crystal; space group; system; theory; remark; result
(021) VNbNiO6 surface; C2/m; -; r2SCAN meta-GGA; -; E_surf 0.80 J m⁻²
Al6Ga3Sb5As4; Imm2; -; r2SCAN+rVV10; -; E_form -0.36 eV per atom
HgCsP; Cmcm; temperature: 300; Boltzmann equation in PET-MAD, on a structure that the potential relaxed and DFT didn't; -; "κ_C/(κ_P + κ_C) at 300 K (phonon BTE, ML potential) 8.58 %; four-phonon scattering fraction for heat-carrying phonons at 300 K (BTE, MLIP) 16.7 %; phonon mean-free-path at a normalised accumulated thermal conductivity of 0.5 at 300 K (Peierls–Boltzmann equation, ML interatomic potential) 6.3 nm; κ_L along a at 300 K (MLIP, BTE) 0.84 W m⁻¹ K⁻¹; lattice thermal conductivity along the b axis at 300 K from the Boltzmann transport equation with a machine-learning potential 0.47 W m⁻¹ K⁻¹; MLIP-based BTE lattice thermal conductivity along c at 300 K 1.11 W m⁻¹ K⁻¹"
GaPt2CuO6; C2/m; temperature: 300; r2SCAN+U; -; lattice thermal conductivity along the c axis at 300 K (BTE, r2SCAN+U) 17.46 W m⁻¹ K⁻¹
CuLi3S8; C2/m; -; r2SCAN meta-GGA; -; net magnetization 0.00 Bohr magnetons per atom
GaLuO3; P6_3/mmc; -; r2SCAN meta-GGA; -; "shear elastic modulus 84 GPa; E 220 GPa"
TcHf2B2; P4/mbm; -; r2SCAN meta-GGA; -; E_form -0.86 eV per atom
CaLi2O2; P-3m1; temperature: 300, grain: 20; r2SCAN meta-GGA; -; "r2SCAN Boltzmann-transport lattice thermal conductivity κ_l along the best-conducting direction at 300 K 9.72 W m⁻¹ K⁻¹; Tr(κ_L)/3 of the isotopically pure material at 300 K (BTE, r2SCAN functional) 9.40 W m⁻¹ K⁻¹; four-phonon scattering fraction for heat-carrying modes at 300 K from the Boltzmann transport equation with r2SCAN 7.4 %; phonon mean free path at 50% cumulative lattice thermal conductivity at 300 K (BTE, r2SCAN) 22.7 nm; phononic thermal conductivity κ_ph parallel to the crystallographic a axis at 300 K from the BTE at the r2SCAN level 9.72 W m⁻¹ K⁻¹; lattice thermal conductivity along the b axis at 300 K (BTE, r2SCAN) 9.72 W m⁻¹ K⁻¹"
Sn5Au3Pt2Hf2Sc3; Imm2; -; HSE06 hybrid DFT; -; mean atomic volume 21.9 Å³/atom
AgP2; P2_1/c; -; r2SCAN+rVV10; -; E_form -0.03 eV per atom
Sc3Os3BeGe2; P-62m; (11-21) surface; r2SCAN meta-GGA; -; E_surf 2.10 J m⁻²
AlBiBa2Te3Se2; Cmc2_1; -; r2SCAN meta-GGA; -; E_form -1.35 eV per atom
Mo2MnFeB3; Cmcm; -; r2SCAN meta-GGA; -; "ρ_calc 7.98 g/cc; formation energy with respect to competing phases 54 meV per atom; E_coh 5.79 eV per atom; total density of states (TDOS) at E_F 0.33 per eV per atom"
(112) ZnSiAs2 surface; P-4m2; -; r2SCAN+rVV10; -; ionization potential 5.17 eV
Pt3S2; R-3m; -; r2SCAN+rVV10; -; net magnetization 0.00 Bohr magnetons per atom
Au2PtSc3Si2Sb; Imm2; gap: HSE06, wavelength: 365, period: 100, width: 30, height: 170; r2SCAN with the gap of HSE06, with independent particles; -; "film n at 365 nm 3.27; extinction coefficient k of the film at 365 nm 2.82"
HfTi2B6; P6/mmm; -; r2SCAN+rVV10; -; E_form -1.10 eV per atom
Ga2MoNb5; P-4m2; -; r2SCAN meta-GGA; -; mean atomic volume 16.8 Å³/atom
CaKBrCl4; Pnma; -; HSEsol; -; E_form -1.71 eV per atom
magnetite (Fe3O4); Fd-3m; -; DFT (PBEsol); -; "e-ph-limited resistivity at 300 K, minimised over current direction 293.98 uOhm cm; average transport spin polarization P (phonon scattering only) -100 %; unsigned mean current spin polarisation with phonon scattering alone 100 %; largest phonon-limited transport spin polarisation along any direction 100 %"
InZn2Ta3C; Fd-3m; -; r2SCAN meta-GGA; -; net magnetization 0.00 Bohr magnetons per atom
GaMg6Si2; P-3m1; spin-orbit: if heavy; linear response in r2SCAN; -; electron-phonon coupling strength 0.23
Cs7Li4TlTa4O16; P1; -; r2SCANh; without LO-TO splitting; highest phonon wavenumber at q = 0 (without LO–TO splitting) 886 cm^-1
Zr6BeCl12; R-3; -; r2SCAN meta-GGA; -; "frequency of the most intense Raman mode above 50 cm⁻¹ 220 cm^-1; Raman efficiency of the most intense line above 50 cm⁻¹ 4054.3 10⁻⁹ per cm and steradian; total Raman scattering efficiency above 50 cm⁻¹ (excluding LO modes) 11713.0 10⁻⁹ per cm and steradian; area of the most intense Raman band as a percentage of the total spectral area 35 %; highest zone-centre vibrational wavenumber excluding the longitudinal-optical (LO) shift 708 cm^-1"